## C3H3IN2O3 (P2_1/m)
r2SCAN+D3(BJ) results
lowest q = 0 optical phonon frequency ν_opt (minus sign if imaginary): 34.26 cm^-1

## Ca1 N2 Ti1 (Pmmn)
HSE06 results
calculated Eg: 1.8 eV